According to r²SCAN, ScBr2Cl in P1 (remark: doubtful: it includes the strain energy of another functional's geometry) has a formation energy of -2.22 eV per atom. According to r2SCAN+D3(BJ), Si3GeS6Se2 in P1 has a formation energy of -0.65 eV per atom. According to LDA, Sn4Te3S2Se3 in Cm has a formation energy of -0.27 eV per atom. At the GGA-PBEsol level, orthorhombic ZnGeN2 in Pna21 shows a formation energy of -0.30 eV per atom. At the PBEsol+D3(BJ) level, Mg3SSe2 in Immm (remark: doubtful: it includes the strain energy of another functional's geometry) shows a formation energy of -1.39 eV per atom. At the HSE level, Cd4BeS4Se in R3m shows a formation energy of -0.75 eV per atom. At the r2SCAN+D3(BJ) level, Be2SeS in Imma shows a formation energy of -0.93 eV per atom. According to r²SCAN, SbGa3N3As in Cm has a formation energy of 0.05 eV per atom. According to RPA@PBEsol, Mn2FeSi in F-43m (remark: not the ground state; doubtful: it includes the strain energy of another functional's geometry) has a formation energy of -0.29 eV per atom. According to OFR2, ScWF6 in Fm-3m has a formation energy of -2.74 eV per atom. At the MS1 level, Cs3Sc2AlSb3H3 in R3 shows a formation energy of -0.49 eV per atom. At the LDA level, GaSbS2 in P2/c shows a formation energy of -0.50 eV per atom. According to HSE06+D3(BJ), Ge3Ga3Sb3Se2S in P31m has a formation energy of -0.26 eV per atom. At the SCAN level, ZnLaYAl in F-43m (remark: doubtful: it includes the strain energy of another functional's geometry) shows a formation energy of -0.40 eV per atom. According to GGA-PBEsol, Ti3VC2Sn2 in P3m1 has a formation energy of -0.73 eV per atom. At the rVV10 level, Mo3S3Se2Te in Cm shows a formation energy of -0.70 eV per atom.